Compound, Symmetry, Case, Theory, Remark, Total spin moment per cell [Bohr magnetons], Largest local spin magnetic moment μ_spin [Bohr magnetons]
hexagonal K1 Lu1 O2, P6₃/mmc, "neutral V_Lu defect, 32-atom cell", r²SCAN, -, 2.96, 0.475
trigonal mercury monoxide (HgO), P3₂21, "Fe_Hg defect, 1 in 12", r²SCAN, "doubtful: the moment doesn't fit the electron count, so bands are partly filled on this k-mesh", 4.824, 3.781